Computed values

## isolated Os adatom on Cl-passivated Si(111) with one Cl per top-layer Si atom
r2SCAN+rVV10 results
remark: the adatom is metastable, as it's lower once it enters or rearranges the surface; it lies within the top layers, so is no ordinary adatom
distance to the nearest Si atom (at its lowest site): 2.35 Å
height above the clean surface's outermost atom (at its lowest site): -2.05 Å
Bader charge (at its lowest site): -1.38 e
magnitude of its Hirshfeld spin moment (at its lowest site): 0.00 μB